formula; case; functional; remark; result
diamond cubic elemental silicon; substitutional In dopant complexed with a substitutional N dopant, charge 0, C3v symmetry, local vibrational mode: the only one, 2-fold degenerate; HSE06 at r²SCAN's lattice; -; harmonic mode frequency ω (64-site supercell, Brillouin zone sampled at one point) 573 cm^-1
α-cristobalite SiO2(101) surface with 4.9 single silanol groups per nm²; "band of the O-C stretch of CH3 bonded to O (mixed with the skeletal bend at Si bonded to C and three O; 2 modes per cell) at the reacting site after the step O-H* + SiPh(OMe)3 → O-SiPh(OMe)2* + MeOH, 1.6 nm² cell"; DFT (PBEsol); "such values missed their lab check in r2SCAN+rVV10; the product may have lower forms"; harmonic band position averaged over modes with intensities as weights 1081 cm^-1